First-principles data

compound & symmetry & system & functional & remark & result & experiment \\
\hline
TaVC & P3m1 & (11-20) surface, 4.5 Å film & DFT (PBEsol) & - & WF 3.77 eV & - \\
LiMnAsO$_4$(100) slab & No. 82 & d$_{slab}$ = 10.0 Å & DFT (PBE) & - & E$_{vac}$ − E$_{CBM}$ 4.46 eV & - \\
Sn & No. 194 & - & rVV10 & - & computed band gap 0.00 eV & Sn (α): band gap 0.0 eV (300 K, direct) \\
ordered Ge$_{0.4}$Si$_{0.6}$(001) slab & No. 12 & 10.6-Å-thick slab passivated with hydrogen & DFT (r2SCAN) & - & valence band maximum below the vacuum level 5.03 eV & - \\
Ti$_4$GaAlC$_2$ & No. 187 & neutral titanium antisite on the gallium site ($\mathrm{Ti_{Ga}}$), supercell size: 32 atoms, reference: pure elements & DFT (PBE) & - & formation energy 1.60 eV & - \\
ordered Cd$_{0.5}$Zn$_{0.5}$S & No. 156 & antimony substituting for cadmium ($\mathrm{Sb_{Cd}}$), with 25% antimony & DFT (PBEsol) & - & unit-cell parameter a 3.885 angstrom; unit-cell edge length c 6.722 angstrom; average bond length at the dopant site (4 nearest neighbors) 2.673 angstrom; relative change in mean atomic volume 0.010 % & - \\
Mg2AsI & R3m & (11-20) surface, 11.0 Å film & HSE06@PBE & - & computed band gap 1.96 eV & - \\
Pd$_2$PtCo$_3$O$_6$(100) slab & No. 12 & d$_{slab}$ = 19.0 Å & DFT (r2SCAN) & - & computed band gap 0.00 eV & - \\
InGa$_2$Al$_2$As$_5$(11-20) slab & No. 160 & d$_{slab}$ = 8.2 Å & DFT (PBEsol) & doubtful: it includes the strain energy of another functional's geometry & surface energy 0.66 J/m2 & - \\
alpha-Fe(111) slab & - & d$_{slab}$ = 4.1 Å & DFT (PBEsol) & - & WF 3.95 eV & work function 4.81 eV (bcc, single crystal, (111) face, photoemission) \\
Sr4HfZrTi2O12 & Pmm2 & - & PBE0 & - & computed band gap 5.13 eV & - \\
Na$_3$Sb & No. 63 & -1.2% biaxial strain in the (11-20) plane & HSE06@PBE & - & computed largest E$_g$ near the Fermi energy 1.173 eV; computed electronic gap between occupied and empty levels 1.173 eV & unstrained Na3Sb (α, P63/mmc): band gap 1.1 eV \\
ordered Zr$_{0.25}$Ti$_{0.75}$N(11-20) slab & No. 166 & d$_{slab}$ = 7.7 Å & DFT (r2SCAN) & doubtful: it includes the strain energy of another functional's geometry & surface energy 2.81 J/m2 & - \\
Mo2Pt2SSe4Te3 & Pm & - & DFT (r2SCAN) & doubtful: it includes the strain energy of another functional's geometry & enthalpy of formation -0.27 eV per atom & - \\
MoReSe$_4$ & No. 8 & - & PBE+D3(BJ) & - & density of states within about 0.2 eV of the Fermi energy 0.415 states/eV per atom & - \\
Ga3AlN4 & P3m1 & (11-20) surface, 4.7 Å film & DFT (PBEsol) & - & E$_{vac}$ − E$_{CBM}$ 4.13 eV & - \\